DFT results

When GeHBr3 (P63) is calculated with MVS, the hole eff. mass (directional harmonic avg.) is 2.390 m_e. We ran rVV10 on IrC4N2H4Br2 (Cmmm) and found that its mean atomic volume is 12.7 Å3/atom.